Calculated properties

crystal, symmetry, method, remark, result
AlZr2Ti, #139, PET-MAD-S 1.6 (machine-learned potential), -, isotropic shear modulus μ (Hill approximation) 44.88 GPa; E_Hill 115.9 GPa; stiffness matrix element C11 135.7 GPa; stiffness matrix element C12 79.54 GPa; stiffness matrix element C13 70.28 GPa; stiffness matrix element C33 125.0 GPa
InCuSr2O3Te, #129, GGA-PBEsol, doubtful: the gap is so narrow that the bands may be crossed or inverted, computed smallest direct gap 0.136 eV